DFT results

W_Ga near the a-Al$_2$O$_3$/a-InGa$_3$Zn$_2$O$_8$ interface, a-InGa$_3$Zn$_2$O$_8$ side of interface 1, d = 6.4 Å by TASK (remark: one site in one model; the glass itself may hold the carrier; includes a wider rearrangement of the stack; an unsure charge correction) → (+3/+2) charge transition level above the a-InGa$_3$Zn$_2$O$_8$ VBM 2.01 eV